[DFT-PBEsol] orthorhombic Al2B2BiInSb4 in #44, sheared by +0.75% between the [001] and [100] axes: calculated band gap = 0.00 eV
[hybrid DFT (HSE06)] monoclinic Ga2Li2S6Si in #9, at the lattice parameters of Li2In2SiS6: calculated band gap = 3.55 eV
[OFR2] hexagonal Au2Lu in #191, uniaxial [0001] strain of +2.4%: calculated band gap = 0.00 eV
[DFT-PBEsol] orthorhombic CoCu3Ti4 in #25, at the lattice parameters of Sc4CoCu3: calculated band gap = 0.00 eV